Simulation summary

[DFT (PBEsol)] Si(100)-(2×1), with one NH2 and one H on each dimer, and every NH2 on the same side of the row, band of the Si-N stretch of NH2 bonded to Si (2 modes per cell) at the reacting site after the step N-H* + HfCl4 → N-HfCl3* + HCl, 1.2 nm² cell (remark: the product may have lower forms): ⟨d⟩ of the stretching bonds = 1.753 Å
[RPBE on r2SCAN geometries] tantalum nitride (P-6m2, no. 187), iron diffusion by exchange with a vacancy, on Ta's site, paired with a vacancy of Ta, rich limits set by the pure elements or spontaneous vacancies, ignoring other compounds (remark: the same calculation in r2SCAN missed its lab check; diffusion in real samples may be far faster): Ea for diffusion, equilibrium cv, Ta-rich = 5.60 eV, Ea for diffusion, equilibrium cv, N-rich = 3.71 eV
[hybrid DFT (HSE06)] a Si dangling bond (backed by one Ge, one O and one Si) near the interface of HfO2/SiO2 on Si0.5Ge0.5(001) strained to Si, 0.4 Å into the Si0.5Ge0.5 from interface 4, the lower (001) face of Si0.5Ge0.5 against SiO2, total charge 0, reaction: among the atoms of Si• + HF, a step that breaks Hf-F and forms Si-F (remark: one path at one site in one model; a more direct path may be much lower; the reactants have a lower arrangement; not checked against measurements): ΔE‡ (forward) = 1.59 eV
[DFT-LDA] wurtzite GaN with Zn on 16.7% of the cation sites and Ti on 16.7% of the cation sites, (0001) film at 0% biaxial strain, one quasi-random Ga32Zn8Ti8N48 cell, lowest unconstrained path found for polarization reversal in 48 formula units (remark: not checked against measurements): switching barrier Eb = 98.3 meV per formula unit
[ωB97M-V/SMD//B3LYP-D4] the aqueous cleavage of the Ta-N bond of TaO(OH)2-NHTaO(OH)2 (a cluster model of the oxidised surface of a nitride of Ta) by OH⁻, 3 further explicit waters, etchant at 1 mol/L, hydrolysis (remark: this method missed its lab check; includes the metal's uptake of water; the metal may hold too few waters; forms with a further bridge, which can be much lower, were left out): E_elec(RC) rel. to isolated reactants = -268.8 kJ/mol, TS electronic energy relative to free reactants (Ta-N bond breaking) = -218.9 kJ/mol, electronic energy change from the isolated reactants to the product complex = -296.9 kJ/mol
[r2SCAN+rVV10//rev-vdW-DF2] SiCl4 adsorbed on Si-terminated CoSi2(111) precovered with 9.0 Cl per nm², 1.12 nm² cell (remark: the same calculation in rev-vdW-DF2 missed its lab check on clean surfaces; the surface itself rearranges; may include a further rebuilding of the surface): adsorption energy E_ads (negative = bound) = -0.36 eV, change in adsorption energy relative to the clean surface (positive = weaker binding) = 0.06 eV
[HISS] intact Si–Si bond near the interface between SiO2 and relaxed Si0.75Ge0.25(001), 0.5 Å into the Si0.75Ge0.25 from interface 1, at a site bonded to 1 Ge + 1 O + 2 Si (remark: one site in one model; shallow levels aren't counted): charge state stable throughout the band gap of Si0.75Ge0.25 = 0.00 e
[rev-vdW-DF2//r2SCAN+rVV10] YF3 (010), reaction YBr2* + F* → Y vacancy + YFBr2(g) at a top Y atom (originally bonded to 8 F), 1.66 nm² cell (remark: not checked against measurements): desorption energy (E_des) of the etch product = 5.42 eV
[HSE06 on r2SCAN geometries] amorphous InGaZnO_x (In/Ga/Zn molar ratio 3/2/1), Zn atom (bonded to 4 O; 2.51 Å from the defect) at an O vacancy with one H 2.8 Å away (charge -1; as H on metal; the missing O was bonded to 4 In; the metals nearest to the vacant site are In at 1.7 Å, In at 2.0 Å, In at 2.2 Å, In at 2.4 Å and Ga at 3.4 Å) (remark: such values missed their lab check; a learned potential made the glass; it may ionize in a larger cell; metals trap two of the electrons, and in HSE06 such forms are almost never as stable as charge +1): QCC C_Q for Zn-67 = 31.8 MHz
[ωB97M-V/SMD//B3LYP-D4] first transition state in the aqueous cleavage of the Si-N bond of Si(OH)F2-NHSiH3 (a cluster model of silicon nitride) by two HF, 3 further explicit waters, etchant at 1 mol/L, its parts already together, associative path; at this point: Si-F forms and H transfer: Wiberg bond order (WBO) of the silicon–nitrogen bond to the leaving group = 0.82, IAO charge on the central Si atom = 1.98 e, IAO atomic charge on the departing N atom = -1.20 e, Wiberg bond index (WBI) for the incipient Si–F bond = 0.17
[DFT (r2SCAN)] single interstitial Sn atom in a-Ru46W28N26, relaxed from the largest voids, mean over sites (remark: not checked against measurements; a learned potential made the glass): solution energy referenced to bulk Sn = 0.49 eV
[r2SCAN ΔSCF] alpha-alumina, gallium–silicon complex (Ga(Al)–Si(Al)), charge -1, atom: Ga with 6 O at 2.10 to 2.58 Å, part of the defect (remark: such values missed their lab check, which had only other elements): Ga 2p BE shift referenced to the gallium-on-aluminum defect with charge 0 = -2.56 eV, initial-state term of ΔEB(Ga 2p) (reference: Ga on the Al site, defect charge 0) = -2.18 eV, core-hole screening contribution to the Ga 2p binding-energy shift with respect to substitutional Ga_Al with charge 0 = -0.38 eV
[rev-vdW-DF2] Ag in place of one Si atom 0.3 Å below the Si-terminated C49-TiSi2(021) surface, axes a < c < b (remark: the real surface would probably be partly covered by its own adatoms): z(Ag) − z(top atoms of clean surface) = -0.02 Å, Ag displacement from the ideal lattice site = 0.48 Å, shortest Ag–Si distance = 2.76 Å, shortest Ag–Ti distance = 2.76 Å, Bader charge of the silver atom = -0.26 e, maximum atomic displacement d_max in the host = 0.17 Å
[RPBE ΔSCF on r2SCAN+rVV10 geometries] clean Co(0001), C atom (in C2H6In; bonded to 3 H and In; one of 2 alike) of the adsorbed product of the step InMe3 → InMe2* + Me*, coverage 1.19 per nm² (remark: its lab check passed, but had no case like this; the product may have lower forms): C 1s core-level binding energy relative to EF (calibrated against one experimental peak) = 283.04 eV
[LAK on r2SCAN geometries] amorphous gallium-zinc oxide (2:1 Ga:Zn), O atom (bonded to 2 Ga and 1 Zn; 2.66 Å from the defect) at an O vacancy holding two H (charge 0; as two H on metals; the missing O was bonded to 2 Ga and 1 Zn; nearest metals Ga at 1.7 Å, Ga at 1.9 Å, Zn at 2.0 Å, Zn at 3.0 Å and Ga at 3.1 Å) (remark: such values missed their lab check; a learned potential made the glass): C_Q (e²qQ/h) of ¹⁷O = 5.04 MHz
[PW6B95-D3(BJ)//ωB97X-D3(BJ)] homogeneous gas-phase addition reaction MoO2(acac)2 + HCHO → Mo(HCOO)(acac)2(OH), acac: acetylacetonate (remark: not checked against measurements): enthalpy change from the isolated reactants to the transition state of step 1 of 2 on the S = 1 surface at 298 K = 213.5 kJ/mol
[hybrid DFT (HSE06)] wurtzite AlN (P63mc), Ge on Al's site next to Mg on Al's site, charge +1, spin 1/2, about Cs symmetry, nucleus: N with 3 Al at 1.91 Å and 1 Mg at 2.20 Å, with the most spin: ¹⁴N HFC principal value Aii (lowest in magnitude) = -14.1 MHz, nitrogen-14 hyperfine interaction tensor eigenvalue with the middle absolute value = -14.1 MHz, principal ¹⁴N hyperfine coupling constant of largest magnitude = 78.5 MHz, core spin-polarisation contribution to the ¹⁴N Fermi contact term = -30.6 MHz
[DFT (r2SCAN)] Ni at the Σ17 (410)[001] symmetric tilt grain boundary in fcc Cu, 1.26 solute atoms per nm² (remark: this method missed its lab check; the solute's site lies off the boundary plane): minimum segregation energy over all sites, relative to the most stable bulk Cu site (negative if bound) = 0.00 eV
[r2SCAN-D4/SMD//B3LYP-D4] the aqueous cleavage of the Si-Si bond of Si(SiH3)(OH)2-SiH3 (a cluster model of silicon) by OH⁻, 2 further explicit waters, etchant at 1 mol/L, associative path (remark: this method missed its lab check): Gibbs energy of activation at 25 °C taken as the largest increase from the reactants or any preceding minimum = 49.4 kJ/mol, log₁₀(k_TST/s⁻¹) per bond (25 °C, [etchant] = 1 M) = 4.1
[DD-PBE0 on HSE06 geometries] hexagonal gallium nitride, fluorine–indium complex (F(N)–In(Ga)), charge +1, spin 1/2, about Cs symmetry, nucleus: In with 3 N at 2.12 Å, part of the defect and with the most spin (remark: this charge is never the stable one; the isotropic part lacks core polarization): ¹¹⁵In isotropic hyperfine constant = 3306 MHz, ¹¹⁵In anisotropic HF coupling A_aniso (A∥ = A_iso + 2A_aniso) = 117 MHz
[detailed balance with unit sticking on rev-vdW-DF2] N2 adsorbed on Al-terminated Ni2Al3(10-11) (remark: this method missed its lab check on binding energies): common logarithm of the desorption rate coefficient k_des in s⁻¹ at 200 °C = 3.9, common logarithm of the desorption rate coefficient k_des in s⁻¹ at 300 °C = 6.1, common logarithm of the desorption rate coefficient k_des in s⁻¹ at 400 °C = 7.7
[HISS] O vacancy near the interface of the (001) face of monoclinic HfO2 on amorphous SiO2, 6.0 Å into the amorphous SiO2 from interface 1, total charge 0, reaction: Si-Si + NH3 → Si-NH2 + H-Si (remark: one path at one site in one model; not checked against measurements): energy change from the isolated neutral site and gaseous NH3 to the initial state = 0.18 eV, ETS − E(site⁰) − E(NH3, gas) = 2.30 eV, relative energy of the final state (zero: separated neutral site and NH3 gas molecule) = -0.15 eV
[r2SCAN on r2SCAN+rVV10 geometries] amino-functionalized (001) facet of monoclinic-phase HfO2, carrying 3.8 NH2 bridges and 3.8 OH bridges per nm², surface Hf atom (bonded to 5 O, and to O of the adsorbate; 1.4 Å below the adsorbate-free surface's top heavy atom) beside reacted CoCp(CO)2 (turned into C7H7CoNO2 (with NH2 from the slab, on Hf)), coverage 0.95 per nm² (remark: the surface is metastable, as it has a lower form; other products may be lower): Bader atomic charge q(Hf) in the electronic ground state = 2.59 e
[harmonic transition-state theory on rev-vdW-DF2] dissociation of adsorbed SiH4 into SiH3* and H* on the Ni/Si-terminated (111) surface of NiSi at an EtCp precoverage of 1.9 nm⁻², 1.54 nm² cell (remark: this method missed its lab check on clean surfaces' barriers; an adsorbed state may be short-lived; the saddle has no imaginary mode on a rigid slab): log10 of the forward rate constant in s⁻¹ at 200 °C = 9.4, log10 of the forward rate constant in s⁻¹ at 300 °C = 9.7, log10 of the forward rate constant in s⁻¹ at 400 °C = 9.9
[r2SCAN+rVV10//rev-vdW-DF2] AlCl3 adsorbed on Al/Ni-terminated NiAl(110) precovered with 1.2 iPr-amd per nm², 1.64 nm² cell, iPr-amd: N,N'-diisopropylacetamidinate (remark: the same calculation in rev-vdW-DF2 missed its lab check on clean surfaces): adsorption energy E_ads (negative = bound) = -1.89 eV
[r2SCAN with semicore states] amorphous In-Ga-Zn oxide (In:Ga:Zn = 5:1:6), 30 In atoms, defect-free, quenched sample 6 (remark: such values missed their lab check, which had only other elements; a learned potential made the glass): average magnitude of the ¹¹⁵In quadrupole coupling constant C_Q over all In atoms = 209 MHz, ¹¹⁵In QCC C_Q (mean magnitude over the 17 atoms with an oxygen coordination number of 5) = 230 MHz, ¹¹⁵In QCC C_Q (mean magnitude over the 13 atoms with an oxygen coordination number of 6) = 181 MHz
[HSE06-D3(BJ)//r2SCAN+rVV10] clean (-111)-oriented slab of monoclinic ZrO2, etch step *OH + *OH → *O + H2O(g) (H2O forming from OH and a neighbouring OH; once the site has reacted with 2 HCl), 1.33 nm² cell (remark: not checked against measurements; a better way to the gas may need less): desorption energy of the gaseous reaction product = 1.89 eV
[PBEsol ΔSCF on r2SCAN+rVV10 geometries] bare Pd(111), C atom (in C6H14NSi; bonded to 3 H and C; one of 4 alike) of reacted SiH3(NiPr2) (split into C6H14NSi (on Pd) and 3 × H (on Pd)), coverage 0.95 per nm² (remark: its lab check passed, but had no case like this; other products may be lower; the hole is probably overscreened in this small cell): C 1s core-level binding energy relative to EF (calibrated against one experimental peak) = 284.45 eV
[r2SCAN on HSE06 geometries] ZrSiO4 (I41/amd), La on Zr's site next to interstitial H, charge +2, spin 1, about C1 symmetry, nucleus: Zr with 8 O at 2.05 to 2.31 Å, 8.31 Å from the atom with the most spin (remark: the defect's images may have set the spin's place; the isotropic part is numerically unsure by about 3 MHz; the isotropic part lacks core polarization; in a test radical the isotropic part was over 25% off the all-electron value): a_iso(⁹¹Zr) = 4.49 MHz
[DD-PBE0 on HSE06 geometries] HZO (Pc, no. 7), fluorine–tungsten complex (F(O)–W(Hf)), polar orthorhombic phase, Hf and Zr in alternate (001) planes, charge +1, spin 1, on the O site with 2 Hf and 1 Zr at a mean 2.11 Å, about C1 symmetry, nucleus: W with 6 O at 2.02 to 2.22 Å and 1 F at 2.14 Å, part of the defect and with the most spin (remark: transition-metal guests' couplings missed their lab check; the orbital term is left out, and may be large; the isotropic part lacks core polarization): anisotropic ¹⁸³W hyperfine coupling constant b (A∥ = a + 2b) = 9.54 MHz
[RPBE//rev-vdW-DF2] SiHOC(CF3)(CHC(CF3)(O)) adsorbed on Rh(100) (remark: the same calculation in rev-vdW-DF2 missed its lab check; some starts fell apart, so it may be short-lived): formation energy with gas-phase H2O, CH4, SiH4, HF and H2 molecules as reference = 9.75 eV
[HSE06 on r2SCAN geometries] amorphous InGaZnO_x (In/Ga/Zn molar ratio 4/1/1), In atom (bonded to 5 O; 3.99 Å from the defect) at an O vacancy with one H 3.6 Å away (charge -1; as H on metal; the missing O was bonded to 2 In, 1 Ga and 1 Zn; the metals nearest to the vacant site are Zn at 1.8 Å, In at 1.8 Å, Zn at 2.5 Å, In at 2.7 Å and In at 3.5 Å) (remark: such values missed their lab check, which had only other elements; a learned potential made the glass; it may ionize in a larger cell; metals trap two of the electrons, and in HSE06 such forms are almost never as stable as charge +1): C_Q (e²qQ/h) of ¹¹⁵In = -273 MHz